Computed values

At the DFT (r2SCAN) level, an O vacancy holding one H (charge 0; as H on metal; the missing O was bonded to 1 In and 2 Zn; nearest metals Zn at 1.8 Å, Zn at 1.9 Å, In at 2.5 Å, Zn at 2.8 Å and In at 3.0 Å) in In-Ga-Zn oxide (amorphous, 1:1:4 metal atomic ratio) (remark: not checked against measurements; a learned potential made the glass; this form is never the stable one in HSE06) shows a standard deviation of the whole ESR pattern from In, Ga and H hyperfine splittings of 626.2 mT, a standard deviation of the whole ESR pattern from In, Ga and H hyperfine splittings (without the nucleus that adds most) of 3.0 mT and a participation ratio of the spin (as a share of a cell of about 160 atoms) of 0.029.